WC gives the (010) surface of Mg3SeTe2 (Cc) (20.0 Å film) a computed E_g (direct) of 2.443 eV.

r²SCAN predicts that the (10-10) AlIn5As6 surface (No. 157) (6.4 Å film) has a CBM depth below vacuum of 4.1 eV.

r²SCAN+D3(BJ)-ATM gives an Au_{i}[0] center in Au8Pd3 (No. 12) (33-atom cell, Au-rich) (remark: doubtful: it includes the strain energy of another functional's geometry) a formation energy E_f of 3.6 eV.

BLYP predicts that the (100) MnTiSb surface (No. 129) (6.1 Å film) (remark: doubtful: it includes the strain energy of another functional's geometry) has a γ_surf of 1.0 J m-2.

LDA predicts that the (100) BiTl5Se4 surface (No. 12) (8.4 Å film) (remark: doubtful: it includes the strain energy of another functional's geometry) has a γ_surf of 0.2 J m-2.

optB88-vdW predicts that the (11-20) MoWGe2 surface (No. 187) (11.1 Å film) has a vacuum work function of 4.4 eV.

HSE06+D3(BJ) gives a neutral Cu interstitial in AuSb2F12 (P-1) (30-atom cell, from the pure elements) (remark: doubtful: it includes the strain energy of another functional's geometry) a formation energy E_f of -1.9 eV.

Experiment gives undoped Tl3AsSe3 (R3m) a band gap of 1.3 eV. r²SCAN gives a V_{Tl}[0] center in thallium arsenic selenide (Tl3AsSe3) (No. 160) (28-atom cell) a computed maximum gap around the Fermi energy of 1.153 eV and a computed energy gap between occupied and unoccupied states of 0.000 eV.